{"compound": "indium sulphide (In2S3)", "space_group": "R-3c", "method": "r²SCAN+rVV10", "density [g cm⁻³]": 4.91, "formation energy with respect to competing phases [meV atom⁻¹]": 9, "cohesive energy (E_coh) [eV/atom]": 3.65, "experiment": "In2S3 (I41/amd): density 4.63 g/cm³, cohesive energy 3.45 eV per atom (heats of formation)"}
{"compound": "InBiTe", "space_group": "Pnma", "method": "r²SCAN", "magnetization M [μB per atom]": 0.00}
{"compound": "(1 0 1)-oriented GaPdSc surface", "space_group": "Pnma", "method": "GGA-PBEsol", "specific surface energy [J/m²]": 1.37}
{"compound": "YLa3O6", "space_group": "R-3", "method": "the study of doping limits (r²SCAN, against HSE06's band edges)", "n-type Fermi-level limit below E_C [eV]": 0.16, "p-type doping limit above the VBM [eV]": 0.79}
{"compound": "(10-11)-oriented AlAg17Pt9 surface", "space_group": "R3m", "method": "r²SCAN", "specific surface energy [J/m²]": 1.15}
{"compound": "V5GeSi2", "space_group": "I4/mcm", "system": "(112) surface", "method": "r²SCAN", "vacuum work function [eV]": 3.87}
{"compound": "Na8SnSb4", "space_group": "Fd-3m", "system": "(111) surface", "method": "the study of adsorption in HSE06+D4 (starting from r²SCAN+rVV10's structures)", "ΔE_ads(CO) at the HSE06-D4 level [eV]": -0.27}
{"compound": "CaPd2Si2", "space_group": "I4/mmm", "method": "r²SCAN", "E_form [eV/atom]": -0.81}
{"compound": "ordered In0.5GaAl0.5O3", "space_group": "C2/c", "system": "interstitial H", "method": "derived from HSE06, and from a hydrogen-like model (on r²SCAN's band mass), and from the study of a defect (r²SCAN, against HSE06's band edges)", "E_form(H⁺) at the H donor level [eV]": 1.49}
{"compound": "LiPd5Cu2", "space_group": "I4/mmm", "method": "r²SCAN", "density [g cm⁻³]": 10.04, "formation energy with respect to competing phases [meV atom⁻¹]": 17, "cohesive energy (E_coh) [eV/atom]": 3.92, "DOS at the Fermi level [per eV per atom]": 0.58}
{"compound": "WMn31N32", "space_group": "I4/mmm", "method": "r²SCAN", "largest atom-resolved magnetic moment [μB]": 3.70, "J_s [T]": 0.08, "magnitude of the spin polarisation P at the Fermi energy [%]": 1, "energy gain of the FM state over the most stable alternative spin configuration [meV per magnetic atom]": -108}
{"compound": "SnGe2O6", "space_group": "C2/c", "system": "interstitial Cu", "method": "r²SCAN, against HSE06's band edges", "distance of the deepest charge transition level from the closer band edge [eV]": 1.70}
{"compound": "(11-23)-oriented Ti3N2 surface", "space_group": "R-3c", "method": "GGA-PBEsol", "specific surface energy [J/m²]": 2.42}
{"compound": "(1 0 -1)-oriented NiTeO4 surface", "space_group": "P2_1/c", "method": "r²SCAN+U", "specific surface energy [J/m²]": 1.14}
{"compound": "Bi2Rh2Li3", "space_group": "R3m", "method": "r²SCAN", "density [g cm⁻³]": 8.57, "formation energy with respect to competing phases [meV atom⁻¹]": 83, "cohesive energy (E_coh) [eV/atom]": 3.25, "DOS at the Fermi level [per eV per atom]": 0.54}
{"compound": "In2Pt2Ba", "space_group": "I4/mmm", "method": "r²SCAN+rVV10", "rigidity modulus [GPa]": 21, "Young modulus [GPa]": 59}